Compound & Symmetry & Functional & Theoretical onset above band gap [eV] & Onset of direct absorption at 10 per μm [eV] & Direct absorption at 589 nm [per μm] & Efficiency of an ideal solar cell 0.5 μm thick by direct absorption [%] \\
\hline
orthorhombic Mg$_{2}$MnN$_{3}$ & Cmc2$_{1}$ & r2SCAN shifted to the HSE06 gap & 0.00 & 2.92 & 5.3 & 25.6 \\
RbAg2SbSe4 & I-42m & r2SCAN+rVV10 shifted to the HSE06 gap & 1.17 & 2.10 & 11 & 6.9 \\
rhombohedral ordered Ba$_{0.5}$Sr$_{0.5}$Te & R$\bar{3}$m & r2SCAN+rVV10 shifted to the HSE06 gap & 0.61 & 3.07 & 0.00 & 4.1 \\
RbCu2HfCl8 & P-1 & r2SCAN+rVV10 shifted to the HSE06 gap & 0.01 & 1.10 & 1.2 & 22.1 \\